We ran r²SCAN on an In atom (bonded to 6 O; 3.39 Å from the defect) at interstitial H (charge -1; as H on metal; nearest metals Ga at 1.7 Å, Ga at 1.8 Å, Ga at 2.5 Å, In at 2.8 Å and Ga at 3.2 Å) in amorphous InGaZnO4 generated with a cooling rate of 270 K/ps (remark: such values missed their lab check, which had only other elements; a learned potential made the glass; usually not the lowest form at this charge; includes a lasting rearrangement of the glass) and found that its quadrupole coupling C_Q of ¹¹⁵In is -197 MHz and its field-gradient asymmetry η is 0.60.

We ran HSE06 on r2SCAN geometries on an In atom (bonded to 5 O at 2.08 to 2.25 Å) in amorphous In-Ga-Zn oxide (In:Ga:Zn = 4:1:1) (defect-free, quenched sample 1) (remark: such values missed their lab check, which had only other elements; a learned potential made the glass; the sign means little, as η is near 1) and found that its quadrupole coupling C_Q of ¹¹⁵In is -92 MHz.

When an In atom (bonded to 6 O; 3.79 Å from the defect) at an O vacancy (charge 0; the missing O was bonded to 3 In and 1 Ga; nearest metals Ga at 1.4 Å, In at 1.8 Å, In at 2.3 Å, In at 2.9 Å and Ga at 3.7 Å) in non-crystalline In–Ga–Zn oxide with [In]:[Ga]:[Zn] = 3:2:1 is calculated with HSE06 on r2SCAN geometries (remark: such values missed their lab check, which had only other elements; a learned potential made the glass; the structure isn't a minimum in HSE06), the quadrupole coupling C_Q of ¹¹⁵In is 103 MHz.

We ran HSE06 on r2SCAN geometries on an In atom (bonded to 5 O; 2.71 Å from the defect) at an O vacancy (charge +2; the missing O was bonded to 3 In; nearest metals In at 2.2 Å, In at 2.2 Å, In at 2.7 Å, In at 3.4 Å and In at 3.6 Å) in non-crystalline In–Ga–Zn oxide with [In]:[Ga]:[Zn] = 3:1:1 (remark: such values missed their lab check, which had only other elements; a learned potential made the glass; includes a lasting rearrangement of the glass) and found that its quadrupole coupling C_Q of ¹¹⁵In is -253 MHz.